Within PET-OMAD corrected by PBEsol, by classical dynamics, Sr$_{2}$PbO$_{4}$ (strontium orthoplumbate) (space group Pbam) (element: O, temperature: 1200, vacancies: 2) is found to have a log σ$_{ion}$ (or upper bound) for O from DFT-corrected MLIP MD at T = 1200 K and 2% O-site vacancy concentration of -1.47 S/cm and an activation energy of oxygen self-diffusion with 2% vacancies on the oxygen sublattice from molecular dynamics with a DFT-corrected interatomic potential of 0.87 eV.